Simulation summary

compound & symmetry & system & method & remark & ΔE_sub [eV] \\
\hline
Ba2CuO3 & Immm & Zr substituting for Ba, 1 in 10 & HSE06 & - & -2.72 \\
B8 MgTe & - & phosphorus-for-tellurium substitution, 1 out of 24 & r2SCAN+rVV10 & - & 1.77 \\
MgCr5Se8 & I-4m2 & V substituting for Cr (4-fold site), 1 in 10 & r2SCAN & - & -0.40 \\
MAX-phase Mo2GaC & - & tungsten-for-molybdenum substitution, 1 out of 16 & r2SCAN+SOC & - & 0.45 \\
tetragonal ScPt2Si2 & P4/nmm, #129 & nickel-for-silicon substitution (4-fold site), 1 out of 16 & SevenNet-l3i5 (machine-learned potential) & - & 0.32 \\
monoclinic In4GaAlSb6 & C2, #5 & silicon-for-indium substitution (site 2 of 4), 1 out of 12 & r2SCAN & doubtful: a reported test of magnetic order or of stability may not show what is said of it & 1.11 \\
cubic Fe11Si5 & Pm-3m, #221 & ruthenium-for-silicon substitution (site 3 of 3), 1 out of 10 & SevenNet-l3i5 (machine-learned potential) & - & 2.30 \\
monoclinic In3Al2N3P2 & Cm, #8 & lead-for-indium substitution (site 2 of 3), 1 out of 9 & r2SCAN+SOC & doubtful: it includes the strain energy of another functional's geometry & 2.19 \\